- SiH(CH3)3(ad) on an Ir(111) slab preloaded with 3.1 acac ligands per nm², 1.61 nm² cell, acac: acetylacetonate: r2SCAN+rVV10//rev-vdW-DF2 (remark: the same calculation in rev-vdW-DF2 missed its lab check on clean surfaces; it may split as it lands; the layer has a lower arrangement that the search missed; the search may have missed a lower arrangement of the layer; the clean surface's cell may differ in width) E_ads − E_ads(clean surface), positive if weaker 0.17 eV
- HI on Ru(0001) with 6.9 preadsorbed Cl atoms per nm², 1.02 nm² of surface per periodic cell: r2SCAN+rVV10//rev-vdW-DF2 (remark: the same calculation in rev-vdW-DF2 missed its lab check on clean surfaces; an adsorbed state may be short-lived) E_ads − E_ads(clean surface), positive if weaker 0.49 eV
- H2 on Mo(110) with 6.2 preadsorbed I atoms per nm², 1.12 nm² of surface per periodic cell: optB88-vdW//rev-vdW-DF2 (remark: the same calculation in rev-vdW-DF2 missed its lab check on clean surfaces; it may split as it lands) E_ads − E_ads(clean surface), positive if weaker 0.23 eV
- atomic H adsorbed on Rh(211) precovered with 2.2 (MeCp) per nm², 1.78 nm² cell: optB88-vdW//rev-vdW-DF2 (remark: the same calculation in rev-vdW-DF2 missed its lab check on clean surfaces; the clean surface's cell may differ in width) E_ads − E_ads(clean surface), positive if weaker 0.07 eV